compound	space group	system	method	remark	¹⁷O HFC principal value A$_{ii}$ (lowest in magnitude) [MHz]	principal component of A(¹⁷O) with the second-largest magnitude [MHz]	¹⁷O principal hyperfine coupling constant (largest in magnitude) [MHz]	A$_{iso}$^core(¹⁷O) [MHz]
hafnium dioxide	Pca2$_1$	complex of tantalum on the hafnium site and yttrium on the hafnium site (Ta$_\text{Hf}$–Y$_\text{Hf}$), charge -1, spin 1/2, about C1 symmetry, nucleus: O with 3 Hf at 2.13 to 2.25 Å and 1 Ta at 2.14 Å, 2.14 Å from the atom with the most spin	HSE06 hybrid DFT	the electron may be partly the host's own	4.33	5.34	-5.72	1.37
monoclinic zirconium oxide	-	complex of silicon on the zirconium site and strontium on the zirconium site (Si$_\text{Zr}$–Sr$_\text{Zr}$), charge -1, spin 1/2, about C1 symmetry, nucleus: O with 1 Si at 1.69 Å, 1 Zr at 2.18 Å and 1 Sr at 2.56 Å, 2.11 Å from the atom with the most spin	HSE06 hybrid DFT	this charge is never the stable one	-34.6	-35.4	-185	42.3
α-aluminium oxide	R-3c	complex of carbon on the oxygen site and chlorine on the oxygen site (C$_\text{O}$–Cl$_\text{O}$), charge 0, spin 1/2, about C1 symmetry, nucleus: O with 4 Al at 1.86 to 1.96 Å, 2.69 Å from the atom with the most spin	HSE06 hybrid DFT	-	-26.5	-26.5	-43.5	4.02
monoclinic gallia	-	complex of hafnium on the gallium site and magnesium on the gallium site (Hf$_\text{Ga}$–Mg$_\text{Ga}$), charge +1, spin 1/2, on the Ga site with 6 O at a mean 2.00 Å and the Ga site with 6 O at a mean 2.00 Å, about C1 symmetry, nucleus: O with 2 Ga at 1.81 to 1.82 Å and 1 Mg at 1.98 Å, 2.89 Å from the atom with the most spin	HSE06 hybrid DFT	-	0.11	0.28	-14.4	3.82
MgO	Fm-3m	F on O's site next to F on O's site, charge +1, spin 1/2, about D2h symmetry, nucleus: O with 6 Mg at 2.02 to 2.14 Å, 2.02 Å from the atom with the most spin, mean of 4 alike	HSE06 hybrid DFT	this charge is never the stable one	-21.8	-21.8	-23.6	-0.19
wurtzite zinc(II) oxide	P6$_3$mc	complex of silver on the zinc site and a lithium interstitial (Ag$_\text{Zn}$–Li$_\text{i}$), charge +1, spin 1/2, about Cs symmetry, nucleus: O with 3 Zn at 1.95 to 1.99 Å and 1 Ag at 2.03 Å, 2.03 Å from the atom with the most spin	HSE06 hybrid DFT	-	6.87	7.04	-84.0	25.9
HfZrO4	Pc	Ta on Hf's site next to interstitial H, polar orthorhombic phase, Hf and Zr in alternate (001) planes, charge +1, spin 1/2, about C1 symmetry, nucleus: O with 1 Ta at 2.08 Å, 2 Zr at 2.13 to 2.26 Å and 1 Hf at 2.30 Å, 2.08 Å from the atom with the most spin	HSE06 hybrid DFT	this charge is never the stable one	-2.63	4.06	5.62	0.16
cubic yttrium(III) oxide	-	complex of calcium on the yttrium site and nitrogen on the oxygen site (Ca$_\text{Y}$–N$_\text{O}$), charge +2, spin 1, on the Y site with 6 O at a mean 2.28 Å, about C1 symmetry, nucleus: O with 1 N at 1.26 Å, 1 Ca at 2.39 Å and 2 Y at 2.62 to 2.63 Å, 1.26 Å from the atom with the most spin	HSE06 hybrid DFT	-	24.7	-47.0	-50.4	39.5
anatase TiO2	I41/amd	vanadium (V, which isn't a vacancy) on Ti's site, charge +2, spin 1/2, about C1 symmetry, nucleus: O with 2 Ti at 2.07 to 2.23 Å and 1 V at 2.09 Å, with the most spin	HSE06 hybrid DFT	a lower, rearranged state exists	77.4	79.3	-311	113
rutile stannic oxide	-	complex of aluminum on the tin site and aluminum on the tin site (Al$_\text{Sn}$–Al$_\text{Sn}$), charge 0, spin 1, about C1 symmetry, nucleus: O with 2 Al at 2.12 to 2.17 Å and 1 Sn at 2.21 Å, with the most spin	HSE06 hybrid DFT	-	39.7	41.2	-159	57.7
α-quartz SiO2	P3221	Hf on Si's site next to N on O's site, charge +2, spin 1/2, about C1 symmetry, nucleus: O with 1 Si at 1.63 Å and 1 Hf at 1.91 Å, 2.74 Å from the atom with the most spin	HSE06 hybrid DFT	-	-2.33	-2.87	-12.2	2.56
cubic indium sesquioxide	-	gold on the indium site (Au$_\text{In}$), charge +1, spin 1/2, on the In site with 6 O at a mean 2.18 Å, about Ci symmetry, nucleus: O with 1 Au at 2.03 Å and 3 In at 2.22 to 2.27 Å, 2.03 Å from the atom with the most spin, mean of 4 alike	HSE06 hybrid DFT	this charge is never the stable one	-2.81	-2.98	-17.3	3.50
tetragonal strontium titanium oxide	-	palladium on the titanium site (Pd$_\text{Ti}$), charge -1, spin 1/2, about C1 symmetry, nucleus: O with 1 Ti at 1.82 Å, 1 Pd at 2.13 Å and 3 Sr at 2.56 to 2.76 Å, 2.13 Å from the atom with the most spin, mean of 2 alike	HSE06 hybrid DFT	some of the distortion may be the host's own	-86.4	-86.5	-140	14.2
A-type lanthanum(III) oxide	-	bismuth on the lanthanum site (Bi$_\text{La}$), charge +1, spin 1/2, about C3v symmetry, nucleus: O with 5 La at 2.53 to 2.77 Å, 3.15 Å from the atom with the most spin, mean of 3 alike	HSE06 hybrid DFT	this charge is never the stable one	0.20	0.40	-27.5	8.02
alpha-quartz GeO2	P3121	Ti on Ge's site, charge +1, spin 1/2, about C1 symmetry, nucleus: O with 1 Ge at 1.76 Å and 1 Ti at 1.76 Å, 2.88 Å from the atom with the most spin	HSE06 hybrid DFT	a lower, rearranged state exists	1.57	2.26	-12.5	4.17
HfSiO4	I41/amd	B on Si's site next to P on Si's site, charge +1, spin 1/2, about Cs symmetry, nucleus: O with 1 B at 1.62 Å and 2 Hf at 2.32 to 2.36 Å, with the most spin	HSE06 hybrid DFT	-	74.0	74.5	-311	109
IGZO	P2/m	rhenium on the gallium site (Re$_\text{Ga}$), Ga and Zn ordered in rows, charge +2, spin 1, about Cs symmetry, nucleus: O with 1 Re at 1.81 Å and 2 Zn at 2.08 Å, 1.81 Å from the atom with the most spin	HSE06 hybrid DFT	-	6.63	7.06	-25.0	5.82